Computed values

Task: estimate the LDA result for rhombohedral lithium niobate(11-20) surface (space group R3c, rhombohedral) (t_film = 7.6 Å).
Answer: surface energy 1.47 J/m2

Task: estimate the WC result for Cd2SSe(11-20) surface (space group R3m, rhombohedral) (t_film = 8.6 Å) (remark: doubtful: it includes the strain energy of another functional's geometry).
Answer: surface energy 0.34 J/m2

Task: estimate the vdW-DF result for InAlO3(11-20) surface (space group R3c, rhombohedral) (t_film = 10.3 Å) (remark: doubtful: it includes the strain energy of another functional's geometry).
Answer: surface energy 1.20 J/m2

Task: estimate the LDA (VWN) result for γ-titanium aluminide(110) surface (space group P4/mmm, tetragonal) (t_film = 12.0 Å) (remark: doubtful: it includes the strain energy of another functional's geometry).
Answer: surface energy 1.92 J/m2